Simulation summary

When the aqueous cleavage of the Ga-N bond of GaCl2(H2O)-NHGa(OH)2(H2O) (a cluster model of GaN) by F⁻ (3 further explicit waters, etchant at 1 mol/L, a path on which the metal first binds the new group) is calculated with PBE0-D3(BJ)/SMD//B3LYP-D4 (remark: this method missed its lab check; the change with temperature is unreliable; the metal has fewer neighbors than in many solids, so may react far more easily than its film; the metal may hold too few waters; ωB97M-V's barriers on metals are below measured ones; forms with a further bridge, which can be much lower, were left out), the log₁₀(k_TST/s⁻¹) per bond (80 °C, [etchant] = 1 M) is 3.9.
We ran r2SCAN-D4//ωB97X-D3(BJ) on the gas-phase dissociative ionization e⁻ + BMe3(OMe2) → BMe2(OMe2)⁺ + CH3 + 2 e⁻ (remark: not checked against measurements) and found that its 0 K thermochemical threshold energy is 8.19 eV.
We ran r2SCAN on r2SCAN+rVV10 geometries on intact adsorbed BCl3 on β-Si3N4(10-10) with 4.5 NH2 and 4.5 NH per nm² (coverage 0.76 per nm²) and found that its ΔE_vac relative to the adsorbate-free surface is 0.89 eV.
We ran r2SCAN+rVV10 on the reaction N-H* + ZrCp(NMe2)3 → N-Zr(C5H5)(NMe2)2* + HNMe2 (first ligand exchange) on α-cristobalite SiO2(101) slab with 4.9 surface NH2 sites per nm² (periodic cell with a 1.63 nm² cross section) (remark: the surface is metastable, as it has a lower form) and found that its TS bond length of the new H-N bond is 1.36 Å, its TS bond length of the new Zr-N bond is 2.50 Å, its TS bond length of the scissile N-H bond is 1.24 Å, its TS bond length of the scissile Zr-N bond is 2.30 Å and its lower bound on the imaginary frequency of the transition state is 1053 cm⁻¹.
We ran harmonic transition-state theory on r2SCAN+rVV10//rev-vdW-DF2 on the reaction Sc(MeCp)3* + H* → Sc(MeCp)2* + MeCpH* on Sc/Si-terminated ScSi(010) (axes c < a < b) (MeCpH: 1-methylcyclopentadiene) (remark: the same calculation in rev-vdW-DF2 missed its lab check on barriers; an adsorbed state has a lower form, perhaps behind a barrier; the saddle is only one stage's, and another may be higher; DFT didn't follow the whole path) and found that its log10(k_f/s⁻¹) at 200 °C, per site at unit coverages is -0.1, its log10(k_f/s⁻¹) at 300 °C, per site at unit coverages is 2.2 and its log10(k_f/s⁻¹) at 400 °C, per site at unit coverages is 3.9.
When the Mg–Li complex (Mg_Ga–Li_Ga) in wurtzite gallium mononitride (charge -1, spin 1, about Cs symmetry, nucleus: N with 2 Ga at 1.92 Å, 1 Mg at 2.04 Å and 1 Li at 2.19 Å, with the most spin) is calculated with r2SCAN on HSE06 geometries, the ¹⁴N quadrupole coupling constant e²qQ/h is 4.51 MHz and the integrated spin magnetization in the atom's Voronoi volume is 0.750 electrons.
When Zr substitution at Mo paired with a neighbouring H adatom, free-standing 2D 2H-MoTe2 is calculated with r2SCAN+rVV10 + spin-orbit coupling (remark: the same atoms are lower as another defect; such values missed their lab check), the (0/-1) level relative to the valence band maximum is 0.35 eV, the (0/-1) level's depth below the conduction band minimum is 0.69 eV and the Fermi-level position of the 0/-1 charge-state transition, with the vacuum level as zero is -4.60 eV.
We ran PBEsol on rescaled r2SCAN geometries on the substitutional Ti-S pair (both on Ru sites) in elemental ruthenium in P6_3/mmc, no. 194 (separated by 3.75 Å, their lattice sites by 4.27 Å, 3 host atoms adjacent to both, 96-site supercell) (remark: the same calculation in r2SCAN missed its lab check on indium's pairs in Cu and Ag) and found that its binding energy E_b (positive values indicate an attractive interaction) is -0.054 eV.
We ran r2SCAN+rVV10 on Ga-doped layered hexagonal ZnO with charge-compensating cation vacancies (Ga on 12.5%, vacancies on 6.25% of cation sites), layers held flat (zero stress, one Zn39Ga6O48 special quasirandom structure (SQS)) and found that its a-axis lattice parameter is 3.396 Å and its unit-cell edge c is 4.432 Å.
We ran DD-PBE0 on HSE06 geometries on the vacancy–O complex (Va_B–O_N) in hexagonal boron nitride (at the measured lattice, charge 0, spin 1, about C2v symmetry, nucleus: N with 2 B at 1.40 Å, with the most spin, mean of 2 alike) and found that its isotropic ¹⁴N hfcc is 38.1 MHz, its nitrogen-14 anisotropic hyperfine parameter (A∥ − a)/2 is 20.7 MHz, its ¹⁴N quadrupole coupling constant e²qQ/h is 4.50 MHz and its integrated spin magnetization in the atom's Voronoi volume is 0.852 electrons.
We ran HSE06 on Tc replacing Mg (Tc_Mg) in rock-salt magnesium monoxide (charge state +2, S = 3/2, approximately O_h symmetry) and found that its sum of Mg atomic spin populations is 0.02 electrons, its sum of O atomic spin populations is 0.60 electrons and its sum of Tc atomic spin populations is 2.38 electrons.
We ran B3LYP-D4/C-PCM on the third intermediate in the aqueous cleavage of the Ge-N bond of Ge(OH)3-NHGeH3 (a cluster model of germanium oxynitride) by H2O2 (keeping its O-O bond) (3 further explicit waters, etchant at 1 mol/L, associative path; at this point: adduct) and found that its distance between the central Ge and the leaving N is 2.033 Å.
We ran r2SCAN on r2SCAN+rVV10 geometries on one triplet O2 molecule in amorphous phase of SnO2 (at the bottleneck of one simulation cell, centered 1.37 Å from the nearest atom of the unperturbed glass, shortest guest–host contact O···Sn 2.18 Å) (remark: not checked against measurements; a learned potential made the glass; bonds of the glass change; the search can miss sites where the gas takes an electron or reacts; what the saddle joins is unconfirmed; the barrier is only a lower bound for its path; the gas is partly an ion, which semilocal DFT favours; some of the gas's spin passes to the glass; a lower path may be missing) and found that its activation energy for permeation, from the gas phase to the top of the easiest path through the glass is 4.91 eV and its diffusion barrier (highest point on the lowest-barrier path through the glass, relative to the lowest-energy site) is 2.91 eV.
When gaseous SnHF (name: fluorohydridotin) is calculated with binary-encounter-Bethe (BEB) theory on G0W0 levels//ωB97X-D3(BJ) (remark: not checked against measurements), the total EI cross section (10 eV) is 0.0846 Å², the total EI cross section (12 eV) is 0.493 Å², the total EI cross section (15 eV) is 1.20 Å², the total EI cross section (20 eV) is 2.52 Å², the total EI cross section (30 eV) is 4.19 Å² and the total EI cross section (50 eV) is 5.40 Å².
We ran ωB97X-D3(BJ) on the transition state of the gas-phase oxidative addition Ru(cymene) + HBr → RuH(cymene)Br (singlet path; cymene: p-cymene) (remark: spin-contaminated) and found that its imag. freq. (abs. value) is 539 cm⁻¹, its sum of Hirshfeld atomic charges Σq over the fragment from reactant 1 is -0.12 e and its magnitude of the summed atomic spin populations of the first reactant is 0.02.
When an As dangling-bond defect (backbonds to one As, one Ga and one In) with the dangling-bond As exchanged for Se, near the interface of Al2O3 on As-terminated In0.5Ga0.5As(001) (top interface Al2O3/In0.5Ga0.5As(001) with As termination, no. 1, 0.9 Å on the In0.5Ga0.5As side) is calculated with HISS (remark: one site in one model; includes a wider rearrangement of the stack; the same calculation in HSE06 missed its lab check), the 0/-2 CTL relative to the In0.5Ga0.5As VBM is 0.58 eV.
We ran rev-vdW-DF2 on outward migration of fluorine at the Al/Rh-terminated (110) surface of RhAl (the most weakly bound atom of an adsorbed layer of 10.6 F atoms/nm² (8 per cell), with the others left on the surface, from its most stable site 2.15 to 4.3 Å deep to that on the surface) (remark: not checked against measurements; the layer reconstructs the surface, and other reconstructions may be lower; metastable, as a structure with a displaced host atom lies over 1 eV lower) and found that its overall classical barrier height (ZPE excluded) is 0.21 eV, its zero-point energy (ZPE) contribution to the activation barrier is -0.01 eV and its attempt frequency ν_0 (T = 300 °C) is 3.9e+12 s⁻¹.
When a shorted capacitor of wurtzite Al0.67Sc0.33N (0001) between Pd(110) electrodes (8 cation planes thick, ordered alloy with zigzag chains of the rarer cation, fcc Pd strained to fit the film, abrupt single-domain model) is calculated with TASK on r2SCAN+rVV10 geometries (remark: the same calculation in HSE06 missed its lab check; the electrode is strained by up to 5.6%; an electrode reconstructed), the electron SBH at the interface on the tail side of the polarization vector is 2.74 eV, the φ_Bn at the interface where P points from the film into the electrode is 1.85 eV, the hole Schottky barrier height with polarization pointing away from the interface is 0.94 eV and the hole Schottky barrier height with polarization pointing toward the interface is 1.82 eV.
We ran r2SCAN+rVV10 with HSE06 band edges on Na at an interstitial site (Na_i) in rock-salt lead monoselenide (atoms exchanged with reservoirs of the pure elements) (remark: a lower state may be missing; not checked against measurements) and found that its E_form (E_F at midgap) is -0.30 eV and its equilibrium charge state for a mid-gap Fermi level is 1 e.
When TiCl4 adsorbed on Al-terminated Al3Ti(110) precovered with 3.6 CH3CH(CH2)CH3 per nm² (1.4 nm² cell) is calculated with rev-vdW-DF2 (remark: this method missed its lab check on clean surfaces), the adsorption energy, with more negative values meaning stronger binding is -0.60 eV.
When InAlP2 (P-4m2) with 1.56% Te substitution for P (3.4×10²⁰ cm⁻³) (periodically doped ordered alloy, neutral impurities, r2SCAN cell parameters from before doping, excluding SOC) is calculated with r2SCAN (remark: not checked against measurements), the energy of the electron valley a fraction 0.21 from Γ toward Z, referenced to the CBM, undoped host is 0.133 eV, the doping-induced change in the energy of the electron valley at 0.21 along the Γ→Z line above the conduction band edge is 0.011 eV, the undoped-host energy of the conduction-band valley at R measured from the conduction band minimum is 0.264 eV and the change on doping of the conduction-band valley energy at R relative to E_C is 0.014 eV.
When the gas-phase reaction Ag(C5Me5) → Ag + C5Me5 is calculated with a collision-limit estimate on PBE0-D3(BJ) (remark: not checked against measurements), the log10 k_∞ (s⁻¹), upper bound, 200 °C is 4.9, the log10 k_∞ (s⁻¹), upper bound, 300 °C is 6.9 and the log10 k_∞ (s⁻¹), upper bound, 400 °C is 8.2.
When In on Ga's site in Ga7AlAs8 in F-43m (an ordered alloy, on the 24g site with 4 As neighbours at a mean 2.46 Å, with the pure elements as reservoirs) is calculated with rev-vdW-DF2 with HSE06 band edges (remark: not checked against measurements), the E_form (E_F at midgap) is 0.50 eV and the equilibrium charge state for a mid-gap Fermi level is 0.00 e.
We ran B3LYP-D4/C-PCM on the intermediate in the aqueous oxidation of the Si-Si bond of Si(SiH3)F2-SiH3 (a cluster model of silicon) by HO2⁻ (4 further explicit waters, etchant at 1 mol/L, multistep oxidation; at this point: adduct) and found that its distance between the central Si and the leaving Si is 2.356 Å, its internuclear separation R(Si–O) of the new bond is 1.801 Å and its angle θ between the newly formed bond and the bond to the leaving group (LG) is 95 deg.
When the Zr–Lu complex (Zr_Hf–Lu_Hf) in m-hafnium(IV) oxide (charge +1, spin 1, about C1 symmetry, nucleus: Lu with 7 O at 2.13 to 2.43 Å, part of the defect, 2.25 Å from the atom with the most spin) is calculated with PBEsol on HSE06 geometries (remark: the isotropic part lacks core polarization), the isotropic ¹⁷⁵Lu hyperfine coupling a is -15.5 MHz and the anisotropic ¹⁷⁵Lu hyperfine constant b (A∥ = a + 2b) is 3.83 MHz.
When the abstraction reaction Ga(C2H5)3 + NH2 → Ga(C2H4)(C2H5)2 + NH3 in the gas phase is calculated with ωB97M-V//ωB97X-D3(BJ), the 298 K reaction enthalpy is -75.0 kJ/mol, the Gibbs free energy of reaction at 100 °C and 1 bar is -73.8 kJ/mol, the Gibbs free energy of reaction at 200 °C and 1 bar is -74.1 kJ/mol, the Gibbs free energy of reaction at 300 °C and 1 bar is -74.6 kJ/mol and the Gibbs free energy of reaction at 400 °C and 1 bar is -75.2 kJ/mol.
When interstitial Ca in rhombohedral LaAlO3 in R-3c (in the lowest form on its migration path) is calculated with HSE06 (remark: rough, as the host's stress is far from linear; a rival form or path lies close; not checked against measurements), the lowest principal value of the force dipole tensor at defect charge q = +2, Fermi level at the top of the valence band (positive when it dilates the crystal) is 22.0 eV, the elastic dipole tensor, middle principal component, q = +2, E_F at VBM, positive if the defect expands the lattice is 27.0 eV and the largest principal value of the elastic dipole tensor in charge state +2 with the Fermi level at the VBM (positive for lattice expansion) is 45.6 eV.
We ran PBEsol on rescaled r2SCAN geometries on a freestanding (11-20) thin film (t = 0.61 nm) of Cu2Al3 intermetallic in P-3m1, no. 164 (number of atomic layers N = 3) (remark: not checked against measurements) and found that its E − E_bulk per atom at 0 K is 0.339 eV per atom and its excess energy per unit nominal surface area at 0 K is 1.15 J/m².
We ran PBEsol on the band of the Al-O stretch of O bonded to Al and three Zn (mixed with the motion of the slab's own bonds; one mode per cell) at the reacting site before the step AlMe2* → AlMe* + Me* (earlier: AlMe3 monomer dissociates at its bond to Me) on bare amorphous InGaZnO4 (1.2 nm² cell) (remark: not checked against measurements; one small patch, and a learned potential made the glass) and found that its IR band intensity per simulation cell (electric field along the surface normal) is 2.2 km/mol.
When the Pt–Bi complex (Pt_Si–Bi_Si) in elemental silicon-I (N↑ − N↓ equivalent to 1 μB at q = 0 and 0 μB at q = -1, higher-lying local minimum at q = -1) is calculated with r2SCAN (remark: the spin is unsure; such values missed their lab check), the E_rel (q = 0, from the q = -1 geometry) is 0.06 eV, the Huang–Rhys factor on the q = 0 potential energy surface, starting from the q = -1 structure is 4.2, the ħω_eff, charge state q = 0, along the 0/-1 configuration coordinate is 15 meV, the E_rel (q = -1, from the q = 0 geometry) is 0.06 eV, the Huang–Rhys factor on the q = -1 potential energy surface, starting from the q = 0 structure is 4.1 and the ħω_eff, charge state q = -1, along the 0/-1 configuration coordinate is 15 meV.
When WC in P-6m2 (WC-type structure, in shear on (11-20) along [0001], other stresses relaxed) is calculated with PBEsol (remark: the same calculation in r2SCAN missed its lab check), the theoretical strength in shear τ_th (first local maximum of the Cauchy stress) is 42.6 GPa.
When a Ga atom (bonded to 4 O; 3.19 Å from the defect) at an O vacancy holding two H (charge +2; as one H on metal and a hydroxyl; the missing O was bonded to 1 Ga and 3 Zn; nearest metals Ga at 1.7 Å, Zn at 2.1 Å, Zn at 2.3 Å, Zn at 2.9 Å and Ga at 3.4 Å) in a-Ga-Zn-O (cation ratio Ga:Zn = 1:2) is calculated with r2SCAN (remark: such values missed their lab check; a learned potential made the glass; the sign means little, as η is near 1), the nuclear quadrupole coupling constant C_Q of ⁷¹Ga is -11.0 MHz and the asymmetry η_Q of the quadrupole coupling tensor is 0.94.